SiH<sub>2</sub>I<sub>2</sub> adsorbed at the (011) face of PtSi with Si termination (axis convention b < a < c)
functional: r2SCAN+rVV10//rev-vdW-DF2
remark: the same calculation in rev-vdW-DF2 missed its lab check on binding energies
harmonic free energy of adsorption at 10 Pa (200 °C): 0.64 eV
harmonic free energy of adsorption at 10 Pa (300 °C): 0.89 eV
harmonic free energy of adsorption at 10 Pa (400 °C): 1.15 eV

clean W(110), reaction MoCp2H2 → C10H11Mo* + H* (by C-H scission; MoCp2H2 = bis(cyclopentadienyl)dihydridomolybdenum) at a full inhibitor layer of acetic acid (bound by AcOH → C2H3O2* + ½ H2; 7.4 per nm²), less one molecule per cell,, supercell area 1.48 nm², p<sub>gas</sub> = 10 Pa
functional: transition-state theory on rev-vdW-DF2//r2SCAN+rVV10
remark: not checked against measurements; a higher saddle may lie on the way; a product has no bond to the surface, and might desorb; with estimated vibrations
log10 of the net rate per site in s⁻¹, ignoring competing reactions (150 °C): -36.4
log10 of the net rate per site in s⁻¹, ignoring competing reactions (250 °C): -29.6
log10 of the net rate per site in s⁻¹, ignoring competing reactions (350 °C): -25.0

alpha-AlF<sub>3</sub> (No. 167), C-on-Al substitution
functional: r²SCAN
distance from the C atom to its nearest neighbour, F (charge -2): 1.27 Å
displacement of the C atom from the lattice site (charge -2): 1.58 Å
distance from the C atom to its nearest neighbour, F (charge -3): 1.36 Å
displacement of the C atom from the lattice site (charge -3): 1.80 Å

single Co adatom at a close-packed step of Cu(100)
functional: transition-state theory on PBEsol with r2SCAN+rVV10's prefactor
remark: the same calculation in r2SCAN+rVV10 missed its lab check on barriers
rate per path of descending the step by a hop (25 °C): 6.1e-08 s⁻¹
rate per path of descending the step by a hop (100 °C): 0.00059 s⁻¹
rate per path of descending the step by a hop (250 °C): 21 s⁻¹
rate per path of descending the step by a hop (400 °C): 6800 s⁻¹

W-doped Σ13 (510)[001] symmetric tilt grain boundary of bcc Mo, dopant on Mo site, 3.95 dopant atoms/nm²
functional: PBEsol + Landauer transport
remark: the same calculation in r2SCAN missed its lab check on pure metals' clean boundaries; the solute hardly binds there; the solute's site lies off the boundary plane; may not be converged
specific resistance added to the clean boundary's: 0.023 fΩ m²
specific resistance: 0.583 fΩ m²
mean electron reflection probability: 42.6 %
Landauer conductance per area: 0.7306 ×10¹⁵ S/m²

free pair of neutral lithium and magnesium atoms, lowest electronic state located, positive if the negative end points away from Mg
functional: scalar-relativistic r2SCAN
dipole moment (2 Å apart): -1.70 D
dipole moment (2.2 Å apart): -0.94 D
dipole moment (2.4 Å apart): -1.19 D
dipole moment (2.6 Å apart): -1.32 D

bond cleavage in MoO(NH<sub>2</sub>)Cl<sub>4</sub>* yielding MoO(NH<sub>2</sub>)Cl<sub>3</sub>* and Cl* on the Mo/N-terminated (001) facet of β-phase Mo<sub>2</sub>N
functional: optB88-vdW//rev-vdW-DF2
remark: the same calculation in rev-vdW-DF2 missed its lab check
activation barrier from the adsorbed reactant: 0.05 eV

the gas-phase dissociative electron attachment e⁻ + ZrCl2I → ZrClI + Cl⁻
functional: PBE0-D3(BJ)//ωB97X-D3(BJ)
remark: not checked against measurements
thermochemical threshold energy at 0 K: 1.67 eV

Si<sub>0.5</sub>Ge<sub>0.5</sub>(100)-(2×1) surface, each dimer atom capped by one Cl, etch step (*Si)GeCl3 → *SiCl + GeCl2(g) (GeCl2 leaving; once the site has reacted with 2 Cl2), Ge site, starting bonds (Å): Cl 2.17, Cl 2.17, Cl 2.17, Si 2.52, cell 1.22 nm²
functional: transition-state theory on r2SCAN+rVV10
remark: this method missed its lab check on barriers; includes the strain of a crowded layer; one random arrangement of the alloy
log10 of the rate constant of crossing the barrier in s⁻¹ (from an intermediate, 25 °C): 8.8
log10 of the rate constant of crossing the barrier in s⁻¹ (from an intermediate, 250 °C): 10.6
log10 of the rate constant of crossing the barrier in s⁻¹ (from an intermediate, 600 °C): 11.5

amorphous AlOF (a-AlOF), reaction Al* + 3 F* + 2 HI(g) → Al vacancy + AlFI2(g) + 2 HF(g) at a top Al atom (originally bonded to 4 F and 2 O), rebuilt surface structure, A<sub>cell</sub> = 1.39 nm²
functional: ωB97M-V//r2SCAN+rVV10
remark: r2SCAN+rVV10 missed its lab check on which materials etch; one site of one small amorphous model
overall reaction energy per atom removed: 6.05 eV

gas-phase BH<sub>3</sub>(PH<sub>3</sub>) fragmenting into BH<sub>2</sub>(PH<sub>3</sub>) and atomic hydrogen
functional: r2SCAN-D4//ωB97X-D3(BJ)
remark: not checked against measurements
bond dissociation energy at 0 K: 3.70 eV

coherent epitaxial Fe film on Pt(110)
functional: GGA-PBEsol
remark: the same calculation in r2SCAN+rVV10 missed its lab check on wetting
energy per atom to add monolayer 1 from the unstrained bulk metal (negative if it wets): -0.41 eV
energy per atom to add monolayer 2 from the unstrained bulk metal: 0.76 eV
energy per atom to add monolayer 3 from the unstrained bulk metal: -0.01 eV
change in surface energy from the first monolayer, against the bulk metal: -0.60 J/m²
binding energy per atom of the first monolayer against free atoms (positive if bound): 6.06 eV
energy per atom to bury the first monolayer under the substrate's top layer: 0.02 eV

F atom transfer from adsorbed SiClF<sub>2</sub> to the Si-terminated (112) surface of tetragonal WSi<sub>2</sub>, leaving SiClF*
functional: rev-vdW-DF2
remark: not checked against measurements
reaction energy (each species adsorbed separately): -0.17 eV

SiH<sub>3</sub>Cl* dissociation to SiH<sub>2</sub>Cl* + H* over the hexagonal MoSi<sub>2</sub>(10-11) surface with Si termination
functional: RPBE//rev-vdW-DF2
remark: the saddle is mainly another motion than the bond's breaking; further bonds break past the saddle; the reactant is unbound in this method, so this means little
activation barrier from the adsorbed reactant: 0.36 eV

the aqueous conversion of [TiO(C4H2O4)(H2O)3] (distorted octahedral, singlet, ligand bound by 2 carboxyl O) to [TiO(C4H2O4)(H2O)2] (square pyramidal, singlet, ligand bound by 2 carboxyl O), balanced by liquid water; ligand, in any protonation state: maleate
functional: LC-ωPBE-D3(BJ)/SMD//B3LYP-D4 with no outer waters
remark: not checked against measurements
standard Gibbs energy change at 25 °C: 4.2 kJ/mol

Rh atom occupying an Ti site in amorphous Ru<sub>50</sub>Ti<sub>50</sub>, unweighted average over sites
functional: r²SCAN
remark: a learned potential made the glass
Bader charge of Rh: -0.84 e
Bader volume of Rh: 17.7 Å³
magnetic moment of Rh: 0.0 μB
distance from Rh to its nearest atom: 2.41 Å

free pair of neutral nitrogen and arsenic atoms, lowest state found, E<sub>int</sub>/V<sub>nn</sub>, with V<sub>nn</sub> the nuclear repulsion energy
functional: scalar-relativistic r2SCAN
remark: not checked against measurements
screening function (1.5 Å apart): -0.00196

gaseous GaF3(C2H4), name: (ethylene)trifluorogallium
functional: PBE0-D3(BJ)//ωB97X-D3(BJ)
remark: not checked against measurements
vertical ionization energy: 12.07 eV
adiabatic ionization energy (the cation is in loosely held pieces): 10.42 eV
adiabatic electron affinity (the anion is rearranged): 1.95 eV
anion vertical detachment energy (the anion is rearranged): 3.31 eV

orthorhombic Ni1 Sc1 Si3 (No. 65), relaxed using the r2SCAN functional, c the shortest axis and b the longest
functional: r²SCAN
product ρλ of resistivity and mean free path (constant mean free path, along a): 14.3 ×10⁻¹⁶ Ω m²
product ρλ of resistivity and mean free path (constant mean free path, along b): 47.1 ×10⁻¹⁶ Ω m²
product ρλ of resistivity and mean free path (constant mean free path, along c): 15.2 ×10⁻¹⁶ Ω m²
product ρλ of resistivity and mean free path (constant mean free path, from the conductivity's mean over directions): 19.1 ×10⁻¹⁶ Ω m²

hydroxylated (101) surface of α-cristobalite SiO<sub>2</sub>, 4.9 OH nm⁻², all single silanols, reaction O-Hf(NEtMe)3* + N2H4 → O-Hf(NEtMe)2(NHNH2)* + HNEtMe (co-reactant's ligand exchange; following O-H* + Hf(NEtMe)4 → O-Hf(NEtMe)3* + HNEtMe; the grafted Hf is bonded to one O and one OH of the surface), surface supercell of 1.63 nm²
functional: transition-state theory on ωB97M-V//r2SCAN+rVV10
remark: r2SCAN+rVV10 missed its lab check on barriers; a barrierless path may exist; a higher saddle may lie on the way; a lower path may exist
log10 of the rate constant of crossing the barrier in s⁻¹ (from the adsorbed state, 400 °C): 3.8

vacancy-compensated Sb-doped HfO<sub>2</sub> in the antipolar Pbca structure, 18.8% Sb on cation sites, 4.69% V_O on O sites, fully relaxed, single Hf<sub>26</sub>Sb<sub>6</sub>O<sub>61</sub> SQS
functional: HSE06 on r2SCAN+rVV10 geometries
remark: not checked against measurements; a more distorted form of the stress-free antipolar phase is lower
computed band gap (counting any defect levels): 3.03 eV

gaseous BEtCl2
functional: PBE0-D3(BJ)
B-C distance (centre to ligand): 1.556 Å
B-Cl distance (centre to ligand): 1.749 Å
intrinsic atomic orbital charge on the central B: 0.24 e
Bader charge on the central B: 2.02 e

gas-phase reaction AsH2(OH) → AsH2 + OH
functional: ωB97M-V//PBE0-D3(BJ) in PySCF
remark: not checked against measurements
bond dissociation enthalpy at 298 K: 324.5 kJ/mol

gas-phase reaction SeCl(SMe) → SeCl + SMe
functional: a collision-limit estimate on CCSD(T)//PBE0-D3(BJ)
remark: not checked against measurements
log10 of an upper bound on the high-pressure rate constant in s⁻¹ (200 °C): -8.6
log10 of an upper bound on the high-pressure rate constant in s⁻¹ (300 °C): -4.1
log10 of an upper bound on the high-pressure rate constant in s⁻¹ (400 °C): -0.9